Computed values

- K5AlSe4 (P-42m): HSE ΔEf -1.16 eV atom⁻¹
- Mn2TiTaO6 (R3, no. 146): r²SCAN V/N 11.3 Å³ per atom
- Ba2BiNiO6 (Fm-3m): r2SCAN+U ΔEf -1.91 eV atom⁻¹
- CuPt-ordered In2SbAs (R3m): r²SCAN V/N 31.8 Å³ per atom
- Sr2CaSnSe4 (Cmmm, no. 65): r2SCAN+rVV10 calculated band gap 2.14 eV
- Ca2CuFeO3Se (P4/nmm, no. 129): r²SCAN ΔEf -2.07 eV atom⁻¹
- Na2Fe3O5 (P-3m1, no. 164): r2SCAN+U V/N 10.8 Å³ per atom
- BeGa2SnAs4 (I-4, no. 82): r²SCAN ΔEf -0.35 eV atom⁻¹
- EuY2Pt2 (R-3, no. 148): r²SCAN ΔEf -1.05 eV atom⁻¹
- K2HfO3 (C2/m, no. 12): r²SCAN electronic contribution to the dielectric constant from r2SCAN 3.30
- VF4 (P21/c): r2SCAN+U ΔEf -2.99 eV atom⁻¹ [expt.: formation enthalpy -1340 kJ/mol]
- Hg2WSe2 (R3m, no. 160): HSEsol calculated lowest direct bandgap 0.92 eV, ρ_calc 10.95 g/cc, energy relative to the most stable decomposition products 40 meV/atom
- MnMoO4·H2O (C2/c, no. 15): r2SCAN+U+rVV10 min(donor d weight at VB edge, acceptor d weight at CB edge) 54 %
- osmium monoboride (P6_3/mmc, no. 194): r²SCAN V/N 10.3 Å³ per atom
- Co2MnO4 (Imma): r2SCAN+U (remark: the magnetic order is undecided) magnetic moment 0.00 μ_B/atom [expt.: Co2MnO4 (spinel, Fd-3m): saturation moment per atom 0.0057 μB]
- Ba2TaMoO6 (P4/mmm, no. 123): r²SCAN ΔEf -2.93 eV atom⁻¹
- CsRb2CuO2 (I4/mmm, no. 139): HSE V/N 25.8 Å³ per atom
- V3Mo3Si2 (R32, no. 155): r²SCAN V/N 13.6 Å³ per atom
- Fe5Sn (F-43m, no. 216): r²SCAN ρ_calc 8.27 g/cc, energy relative to the most stable decomposition products 139 meV/atom, cohesive energy per atom 4.29 eV atom⁻¹, electronic density of states at the Fermi level N(EF) 0.50 per eV per atom
- Mg2B2O5 (P-1): PBE0 calculated band gap 7.89 eV
- InMoI2Br4 (Pmma, no. 51): r2SCAN+U+rVV10 maximum local magnetic moment 2.29 μB, magnetization 0.00 T, energy by which FM order is favored over the best competing order -107.8 meV per magnetic atom
- K5Ni2O6 (C2/m, no. 12): r²SCAN magnetic moment 0.00 μ_B/atom
- BaHfBr6 (P6_3/m, no. 176): HSE calculated band gap 4.27 eV
- NaGeBr3 (R-3, no. 148): vdW-DF-cx V/N 30.0 Å³ per atom
- CoFeF6 (R-3, no. 148): GGA-PBE calculated lowest direct bandgap 0.19 eV
- Pt5Cu4Sb (P-1): r²SCAN ΔEf -0.23 eV atom⁻¹
- cubic barium stannate: HSE ΔEf -2.25 eV atom⁻¹
- KSn2Cl5 (P2_1/c, no. 14): HSEsol calculated lowest direct bandgap 4.01 eV, calculated SOC-corrected band gap 3.89 eV, ρ_calc 3.39 g/cc, energy relative to the most stable decomposition products 9 meV/atom
- YbBeSn (P6_3mc, no. 186): r²SCAN ΔEf -0.40 eV atom⁻¹
- Cr2TeS2 (P-1): r²SCAN ρ_calc 4.83 g/cc, energy relative to the most stable decomposition products 59 meV/atom, cohesive energy per atom 3.82 eV atom⁻¹, electronic density of states at the Fermi level N(EF) 0.09 per eV per atom
- lithium iron silicate (P2/c, no. 13): r2SCAN+U ΔEf -2.35 eV atom⁻¹
- elpasolite Rb2NaCrF6: GGA-PBE maximum local magnetic moment 2.38 μB, magnetization 0.22 T, energy by which FM order is favored over the best competing order 0.0 meV per magnetic atom